DFT results

## gas-phase insertion MoH2Cp2 + SiCl2 → MoH(SiHCl2)Cp2
PW6B95-D3(BJ)//ωB97X-D3(BJ) results
remark: the same calculation in ωB97M-V missed its lab check on activation energies; part of the path wasn't followed, so the barrier may be higher
298 K enthalpy of the transition structure on the singlet PES relative to infinitely separated reactants: 5.2 kJ mol⁻¹

## H-passivated 4H-SiC(000-1), reaction SiHCl(g) + H* → SiH2Cl* (insertion in a surface bond) at a surface C atom, 0.98 nm² simulation cell
ωB97M-V//r2SCAN+rVV10 results
remark: not checked against measurements
activation barrier from the adsorbed state: 1.22 eV
ΔE‡ measured from the infinitely separated reactants: 0.89 eV
ΔE‡_rev: 3.39 eV
overall energy barrier (largest rise from any state to a later one): 1.22 eV

## gallium nitride, gallium monovacancy (V_Ga), charge state -3, free-carrier scattering neglected, directionally averaged
r2SCAN + T-matrix and Boltzmann transport results
remark: this method missed its lab check on dopants that give free carriers; the defect's scattering is probably a little low; a lower structure may have been missed; this charge state may not be the stable one
defect density threshold for 10% suppression of κph at T = 300 K: 3.7e+18 per cm³
defect density threshold for 50% suppression of κph at T = 300 K: 4.9e+19 per cm³

## gas-phase dissociative electron attachment e⁻ + SiH2(nBu) → SiH2 + nBu⁻
ωB97M-V//ωB97X-D3(BJ) results
remark: not checked against measurements
reaction threshold energy from thermochemistry at 0 K: 2.53 eV

## bare TiN(100) facet, reaction BH3 → BH2* + H* (dissociative adsorption), 1.16 nm² simulation cell
transition-state theory on r2SCAN+rVV10 results
remark: this method missed its lab check on barriers
log10 of the rate constant in s⁻¹ from the adsorbed state at 100 °C: -5.6
log10 of the rate constant in s⁻¹ from the adsorbed state at 200 °C: -1.4
log10 of the rate constant in s⁻¹ from the adsorbed state at 300 °C: 1.3
log10 of the rate constant in s⁻¹ from the adsorbed state at 400 °C: 3.2

## gaseous Mn(OH), name: hydroxomanganese
ωB97X-D3(BJ) results
energy of zero-point vibrations: 0.303 eV

## Si4O5N2 (amorphous), one HCl molecule, diffusion-path bottleneck for a single cell, surrounding ring of 7 Si, 1 N and 6 O, nearest atom of the undisturbed glass 2.02 Å from the centre, closest gas–glass pair H–O at 2.05 Å, evaluated at the transition state
r2SCAN+rVV10 results
remark: a learned potential made the glass; for the intact gas, which may also react with the glass
total Bader charge of the molecule: -0.01 e
internuclear distance of the molecule's bond: 1.283 Å
maximum host-atom displacement: 0.55 Å
energy cost of deforming the glass: 1.26 eV

## zinc-blende GaAs in F-43m, Ti on Ga's site, charge +1
r2SCAN results
remark: such values missed their lab check; one k-point can split like atoms by about 0.3 eV
initial-state contribution to the As 3d XPS binding-energy shift from the pristine crystal, averaged over 4 atoms 2.5 Å from the defect centre: 0.14 eV

## bixbyite indium oxide, complex formed by silicon incorporated on the indium sublattice and the indium vacancy, Q = -2 e, one In site with CN = 6, d(In–O) = 2.18 Å, the other with CN = 6, d(In–O) = 2.13–2.23 Å
r2SCAN results
remark: such values missed their lab check
initial-state ΔEB(O 1s), defective minus perfect crystal, for a single atom 1.5 Å from the defect centre (lower signed value of 2 site types there): -0.91 eV
O 1s BE shift vs. defect-free bulk in the initial-state approximation (single atom 1.5 Å from the defect centre, higher-valued of 2 environments at this distance): -0.64 eV
O 1s initial-state CLS (binding-energy scale, perfect-crystal reference) of one atom at a distance of 2.7 Å from the defect centre: -0.25 eV
O 1s initial-state CLS (binding-energy scale, perfect-crystal reference) of one atom at a distance of 2.8 Å from the defect centre: -1.29 eV
O 1s initial-state CLS (binding-energy scale, perfect-crystal reference) of one atom at a distance of 3.0 Å from the defect centre: -1.47 eV
O 1s initial-state CLS (binding-energy scale, perfect-crystal reference) of one atom at a distance of 3.2 Å from the defect centre: -1.32 eV

## gas-phase reaction e + CHFCl → CHF + Cl⁺ + 2e
r2SCAN-D4//ωB97X-D3(BJ) results
remark: not checked against measurements
reaction threshold energy from thermochemistry at 0 K: 16.80 eV

## OH-terminated α-cristobalite SiO2(101), 4.9 single SiOH/nm², reaction O-SiMe3* + OH → O-SiMe2(OH)* + Me (ligand's substitution by a radical; following O-H* + SiMe3(NMe2) → O-SiMe3* + HNMe2; the grafted Si is bonded to one O of the surface), 1.63 nm² simulation cell
RPBE//r2SCAN+rVV10 results
remark: not checked against measurements
energy of adsorption before reaction, with negative values for bound states: 0.16 eV
reaction energy at the most stable site found, from separated reactants to separated products: -1.94 eV

## third intermediate in the aqueous cleavage of the Si-N bond of Si(NHSiH3)F2-NHSiH3 (a cluster model of silicon nitride) by HF with H3O⁺, 3 further explicit waters, etchant at 1 mol/L, its parts already together, associative path; at this point: adduct
B3LYP-D4/C-PCM results
Si–N_LG distance (LG: leaving group): 1.818 Å

## amorphous ternary oxide containing indium and zinc in a mole ratio of 1 to 1, O atom (of a hydroxyl; neighbours Zn at 2.06 Å (which has 4 O), In at 2.28 Å (6 O), In at 2.29 Å (6 O); H at 0.972 Å; 0.97 Å from the defect) at interstitial H (charge +1; as a hydroxyl; nearest metals Zn at 2.5 Å, In at 2.6 Å, In at 2.6 Å, Zn at 2.6 Å and Zn at 2.9 Å), smeared by 1 eV, energy axis anchored to the peak position measured for ZnO
r2SCAN with half a core hole results
remark: not checked against measurements; a learned potential made the glass; includes a lasting rearrangement of the glass
peak absorption cross section at the oxygen K edge (1st peak out of 2): 1.07 Mb
O K-edge absorption cross section at the 2nd of 2 peaks: 1.30 Mb

## adsorbed NH + adsorbed O → adsorbed OH + adsorbed N over Cu(111)
harmonic transition-state theory on r2SCAN+rVV10//rev-vdW-DF2 results
remark: the same calculation in rev-vdW-DF2 missed its lab check on barriers
log10 of the forward rate constant in s⁻¹ at 200 °C, per site at unit coverages: -3.1
log10 of the forward rate constant in s⁻¹ at 300 °C, per site at unit coverages: -0.2
log10 of the forward rate constant in s⁻¹ at 400 °C, per site at unit coverages: 1.8
log₁₀(k_−1/s⁻¹), reverse step, per site with θ = 1 for each reacting adsorbate, T = 300 °C: 5.3

## carbon in Fd-3m, lithium on a lattice site, charge state +1, 2 unpaired electrons, off-center Li, free-carrier scattering neglected, defect concentration 1 × 10²⁰ cm⁻³
PBEsol (partly with r2SCAN force constants) + T-matrix and Boltzmann transport results
remark: the same calculation in r2SCAN missed its lab check on dopants that give free carriers; leaves out scattering by the defect's spin or reorientation; from a small supercell, whose images affect the defect strongly; rough, as a distortion around the defect is nearly unstable
average phonon-defect scattering rate at 4 THz due to force-constant changes only: 0.84 ns⁻¹
average phonon-defect scattering rate at 6 THz due to force-constant changes only: 29 ns⁻¹
average phonon-defect scattering rate at 8 THz due to force-constant changes only: 32 ns⁻¹
average phonon-defect scattering rate at 12 THz due to force-constant changes only: 140 ns⁻¹
average phonon-defect scattering rate at 16 THz due to force-constant changes only: 150 ns⁻¹
average phonon-defect scattering rate at 24 THz due to force-constant changes only: 120 ns⁻¹

## CuAl2 in I4/mcm, Ar trapped at a vacancy of Cu
RPBE on rescaled r2SCAN geometries results
remark: not checked against measurements; the small cell strains the interstitial, raising its energy
base-10 logarithm of the number of vacancies per host atom needed to bind half of the argon atoms at 100 °C: -22.7
base-10 logarithm of the number of vacancies per host atom needed to bind half of the argon atoms at 400 °C: -13.1
base-10 logarithm of the number of vacancies per host atom needed to bind half of the argon atoms at 800 °C: -8.7